According to r2SCAN+rVV10, the reaction C2H5O* + H2 → EtOH + H* at a full inhibitor layer of ethanol (bound by EtOH → C2H5O* + ½ H2; 5.7 per nm²) on bare Ru(0001) (1.57 nm² cell) (remark: this method missed its lab check on layers' densities and losses; a barrierless path may exist; a higher saddle may lie on the way) has a ΔE$_{TS}$ (vs. separated reactants) of -0.02 eV and a maximum barrier from a local minimum on the reaction path of 1.16 eV. At the r2SCAN+rVV10 level, the reaction [C2H5O]* + Hf(NMe2)4 → NMe2* + [C2H5O]Hf(NMe2)3 (Hf(NMe2)4 = tetrakis(dimethylamido)hafnium) at a full inhibitor layer of ethanol (bound by EtOH → C2H5O* + ½ H2; 6.7 per nm²), less one molecule per cell, on clean W(110) (1.48 nm² periodic slab model) (remark: not checked against measurements; from a constrained structure, not a true saddle; the reference layer relaxed to a lower form) shows a ΔE$_{TS}$ (vs. separated reactants) of 2.57 eV and a reaction barrier from the adsorbed state of 3.28 eV. According to r2SCAN+rVV10, the reaction Si-CH3 + CH3OH → Si-OCH3 + CH4 of one molecule with one Si-CH3 bond in Si$_{27}$C$_{18}$O$_{45}$H$_{54}$ supercell representing low-k OSG (SiCOH) with 2 terminal methyls per 3 Si (a single typical 1.85 Å bond between the attacked Si (bound to 3 O, 1 C) and the leaving C (bound to 3 H, 1 Si, angles to the bond 111°, 111°, 111°)) (remark: barely checked against measurements; the glass is a bond-switching model; probably about 0.2 eV too low, to judge by coupled cluster on molecules) has a transition-state energy relative to the gas-phase molecule and pristine glass of 1.76 eV and a transition-state energy above the molecule's lowest state beside the bond of 2.22 eV. According to optB88-vdW//r2SCAN+rVV10, the reaction Ru(C6H6)(chd) → Ru(chd)* + C6H6* (Ru(C6H6)(chd) = (benzene)(1,3-cyclohexadiene)ruthenium) at a full inhibitor layer of acetylacetone (enol) (bound by Hacac → C5H7O2* + ½ H2; 3.4 per nm²) on bare TiN(100) slab (1.78 nm² periodic slab model) (remark: not checked against measurements; a structure isn't fully relaxed; a surface atom is drawn up, over an unknown barrier; from a constrained structure, not a true saddle; its electronic state is in doubt) has a ΔE$_{TS}$ (vs. separated reactants) of 5.28 eV, a reaction barrier from the adsorbed state of 6.04 eV and a shift of the transition-state energy by the inhibitor, inhibited less uninhibited surface, each at its best site of 6.27 eV. According to r2SCAN on r2SCAN+rVV10 geometries, the reaction Si-H + H2O → Si-OH + H2 of one molecule with one Si-H bond in amorphous silicon nitride with excess silicon and 13 at.% incorporated H (SiN:H, simulated as Si$_{52}$N$_{56}$H$_{16}$) (at one 1.49 Å bond picked for a low transition state, with the attacked Si bonded to 1 H, 2 N and 1 Si, and the leaving H to 1 Si) (remark: barely checked against measurements; the glass is a bond-switching model; probably about 0.2 eV too low, to judge by coupled cluster on molecules) has a transition-state energy relative to the gas-phase molecule and pristine glass of 0.87 eV and a transition-state energy above the molecule's lowest state beside the bond of 0.66 eV. At the rev-vdW-DF2//r2SCAN+rVV10 level, the reaction O-H* + Ru(PhEt)(Et-chd) → O-Ru(Et-chd)(PhEt·H)* (Ru(PhEt)(Et-chd) = (1-ethyl-1,4-cyclohexadiene)(ethylbenzene)ruthenium) on amorphous SiO2 with 4.1 OH per nm² (1.45 nm² cell) (remark: r2SCAN+rVV10 missed its lab check on barriers; a lower path may exist; an approximate top, which may be no true saddle; one patch of a glass that a learned potential made; the slab has a lower form) shows a ΔE$_{TS}$ (vs. separated reactants) of 0.03 eV. According to HSE06-D3(BJ)//r2SCAN+rVV10, the reaction SiH3Cl → SiH3* + Cl* on amorphous Al$_2$O$_3$ with 7.2 OH/nm² (1.11 nm² periodic slab model) (remark: r2SCAN+rVV10 missed its lab check on barriers; a lower path may exist; one patch of a glass that a learned potential made; the slab has a lower form) has a ΔE$_{TS}$ (vs. separated reactants) of 0.12 eV. According to PBE0-D3(BJ) on r2SCAN+rVV10 geometries, the reaction Si-C + H2O → Si-OH + H-C of one molecule with one Si-C bond in amorphous SiC:H with a hydrogen content of 42 at.% (simulation cell Si$_{40}$C$_{44}$H$_{60}$) (at one 1.91 Å bond picked for a low product, with the attacked Si bonded to 1 H and 3 C, and the leaving C to 1 H and 3 Si at angles of 101°, 103° and 131° to the bond) (remark: barely checked against measurements; the glass is a bond-switching model; probably about 0.2 eV too low, to judge by coupled cluster on molecules) has a transition-state energy relative to the gas-phase molecule and pristine glass of 1.31 eV and a transition-state energy above the molecule's lowest state beside the bond of 1.46 eV. At the optB88-vdW//r2SCAN+rVV10 level, the reaction MoCl5 → MoCl4* + Cl* at a full inhibitor layer of ethanol (bound by EtOH + OH* → C2H5O* + H2O; 4.1 per nm²), less one molecule per cell, on amorphous TiO$_2$ with 4.1 OH/nm² (1.46 nm² periodic slab model) (remark: not checked against measurements; from a constrained structure, not a true saddle; one patch of a glass that a learned potential made; the constraint may raise the top) shows a ΔE$_{TS}$ (vs. separated reactants) of -1.34 eV, a reaction barrier from the adsorbed state of 0.18 eV and a shift of the transition-state energy by the inhibitor, inhibited less uninhibited surface, each at its best site of -0.04 eV. At the rev-vdW-DF2//r2SCAN+rVV10 level, the reaction Hf(NEtMe)4 → HfC12H32N4(H)* (in which the surface's O-H bond parts, with what it took from the surface in brackets; Hf(NEtMe)4 = tetrakis(ethylmethylamido)hafnium) at a full inhibitor layer of trimethoxy(propyl)silane (bound by Si(nPr)(OMe)3 + H* → SiC5H13O2* + CH4O; 2.5 per nm²), less one molecule per cell, on amorphous HfO$_2$ with 6.7 OH/nm² (1.19 nm² periodic slab model) (remark: not checked against measurements; one patch of a glass that a learned potential made) shows a ΔE$_{TS}$ (vs. separated reactants) of -0.30 eV, a shift of the transition-state energy by the inhibitor, inhibited less uninhibited surface, each at its best site of 0.93 eV and a ΔE$_{rxn}$ (separated reactants → adsorbed products) of -0.54 eV. At the rev-vdW-DF2//r2SCAN+rVV10 level, the reaction [C6H6N]* + RuCp2 → C5H5* + [C6H6N]Ru(C5H5) (RuCp2 = bis(cyclopentadienyl)ruthenium) at a full inhibitor layer of aniline (bound by aniline → C6H6N* + ½ H2; 5.4 per nm²), less one molecule per cell, on clean Cu(111) (1.48 nm² periodic slab model) (remark: not checked against measurements; a higher saddle may lie on the way; a lower path may exist; an inhibitor lifts off the surface, over an unknown barrier; from a constrained structure, not a true saddle) shows a ΔE$_{TS}$ (vs. separated reactants) of 3.65 eV and a reaction barrier from the adsorbed state of 4.19 eV. At the optB88-vdW//r2SCAN+rVV10 level, the reaction [C5H9O2]* + Ru(EtCp)2 → EtCp* + [C5H9O2]Ru(EtCp) (Ru(EtCp)2 = bis(ethylcyclopentadienyl)ruthenium) at a full inhibitor layer of pivalic acid (bound by tBuCOOH + NH2* → C5H9O2* + NH3; 3.4 per nm²), less one molecule per cell, on amorphous Si3N4 with 4.3 NH2 and 4.3 NH per nm² (1.16 nm² cell) (remark: not checked against measurements; from a constrained structure, not a true saddle; its edge-sharing tetrahedra may be unusually reactive; one patch of a glass that a learned potential made; the slab has a lower form) shows a ΔE$_{TS}$ (vs. separated reactants) of 5.16 eV and a reaction barrier from the adsorbed state of 6.27 eV. According to optB88-vdW//r2SCAN+rVV10, the reaction [C2H3O2]* + MoO2Cl2 → Cl* + [C2H3O2]MoO2Cl* at a full inhibitor layer of acetic acid (bound by AcOH + OH* → C2H3O2* + H2O; 5.7 per nm²), less one molecule per cell, on wz-CoO(0001) with 5.7 bridging OH nm⁻², as a model of the native oxide on cobalt (1.40 nm² periodic slab model) (remark: not checked against measurements; from a constrained structure, not a true saddle; this method nearly closes the oxide's gap) has a ΔE$_{TS}$ (vs. separated reactants) of -0.36 eV and a reaction barrier from the adsorbed state of 1.51 eV. At the PBE0-D3(BJ) on r2SCAN+rVV10 geometries level, the reaction Si-CH3 + CH3OH → Si-OCH3 + CH4 of one molecule with one Si-CH3 bond in a-SiCN:H with 39 at.% H (modeled as Si$_{36}$N$_{22}$C$_{28}$H$_{54}$) (single site chosen for a low-energy transition state: bond length 1.86 Å, Si under attack with 2 N and 2 C neighbors, departing C with 3 H and 1 Si neighbors and angles to the bond of 110°, 111° and 112°) (remark: barely checked against measurements; the glass is a bond-switching model; probably about 0.2 eV too low, to judge by coupled cluster on molecules) shows a transition-state energy relative to the gas-phase molecule and pristine glass of 1.31 eV and a transition-state energy above the molecule's lowest state beside the bond of 1.76 eV. At the optB88-vdW//r2SCAN+rVV10 level, the reaction O-H* + HfCpCl3 → O-Hf(C5H5)Cl2* + HCl (HfCpCl3 = trichloro(cyclopentadienyl)hafnium) on Cu$_2$O(100) slab with 5.6 bridge-bonded OH per nm² (native Cu oxide model) (1.43 nm² periodic slab model) (remark: r2SCAN+rVV10 missed its lab check on barriers) shows a ΔE$_{TS}$ (vs. separated reactants) of -0.63 eV. At the r2SCAN+rVV10 level, the reaction MoCl5 → MoCl4* + Cl* at a full inhibitor layer of bis(dimethylamino)dimethylsilane (bound by SiMe2(NMe2)2 + H* → SiC4H12N* + C2H7N; 2.3 per nm²), less one molecule per cell, on monoclinic ZrO$_2$(-111), hydroxylated (4.5 bridging OH per nm²) (1.33 nm² periodic slab model) (remark: not checked against measurements; from a constrained structure, not a true saddle) shows a ΔE$_{TS}$ (vs. separated reactants) of -2.69 eV, a reaction barrier from the adsorbed state of 0.90 eV and a shift of the transition-state energy by the inhibitor, inhibited less uninhibited surface, each at its best site of 0.25 eV.